Simulation summary

At the r²SCAN level, the Ru2SmSi2(1 0 0) surface (space group No. 139) (4.2 Å film) shows a magnetic moment per atom of 1.14 μB/atom.
According to PET-OMat-S (machine-learned potential), Al2MnCr (space group No. 99) has an isotropic shear modulus μ (Hill approximation) of 111.1 GPa, an aggregate Young's modulus Y (VRH) of 273.4 GPa, an elastic constant C11 of 290.0 GPa, an elastic constant C12 of 136.6 GPa, an elastic constant C13 of 117.1 GPa and an elastic constant C33 of 219.7 GPa.
At the r²SCAN level, the CsTeSe3(0 0 1) surface (space group No. 14) (6.5 Å film) shows an electron affinity of 3.42 eV.
At the PBEsol level, the (010) surface of AgCdInS3 (space group Cm) (4.1 Å film) shows an E_surf of 0.34 J m⁻².
According to rev-vdW-DF2, PdCsBr3 (space group No. 12) has a theoretical bandgap energy of 1.21 eV.
At the r²SCAN level, a neutral vacant Ba site (18-fold site) in Ga2In3Ba3 (space group No. 194) (32-atom cell, from the pure elements) shows a defect formation energy of 1.88 eV.
According to HSE06, a neutral vacant Nb site in NbSc2LiO6 (space group No. 146) (40-atom cell) has a theoretical maximum gap around the Fermi energy of 2.426 eV, a theoretical electronic gap between occupied and empty levels of 1.579 eV, a net spin magnetisation per cell of 5 μ_B and a largest atomic spin magnetic moment of 0.824 μ_B.
At the HSE06 level, the AuPd(1 0 0) surface (space group No. 51) (11.7 Å film) shows a N(E) within ~0.2 eV of E_F of 0.413 states/eV per atom.
At the HSE06 level, W2PbK2O8 (space group No. 166) shows a formation enthalpy of -2.05 eV/atom.
According to r2SCAN+D3(BJ), the LaLi3As2(10-10) surface (space group No. 164) (18.7 Å film) has an electron affinity of 3.51 eV.
At the r²SCAN level, GaAg3Te4 (space group No. 121) shows a lattice constant a of 6.248 Å and a c-axis length of 12.63 Å.
According to PET-MAD-S 1.6 (machine-learned potential), PbSnBeMgAs4 (space group No. 82) has a θ_D from elastic constants of 258.3 K.